Simulation summary

compound & symmetry & case & theory & result \\
\hline
TiHfSe4 & P-6m2 & on the lattice of TiReSe4 & LDA & density of states within about 0.2 eV of the Fermi level 0.296 states/eV per atom \\
C1 Ge5 Pb4 & R3m, #160 & same cell size and shape as Sn$_{4}$Ge$_{5}$C & r2SCAN & density of states within about 0.2 eV of the Fermi level 0.248 states/eV per atom \\
zinc silicon nitride & P-6m2, #187 & - & LDA & density of states within about 0.2 eV of the Fermi level 0.269 states/eV per atom; mean Fermi velocity 5.507 10⁵ m/s \\
Al2 W3 & C2/m, #12 & same cell size and shape as Ti$_{2}$W$_{3}$ & PBEsol & density of states within about 0.2 eV of the Fermi level 0.403 states/eV per atom \\